Computed values

| Crystal | Symmetry | Method | Density of states within about 0.2 eV of the Fermi level [states/eV per atom] | Mean Fermi velocity [10⁵ m/s] |
|---|---|---|---|---|
| TlVCSn | P3m1 | revPBE | 0.625 | 2.514 |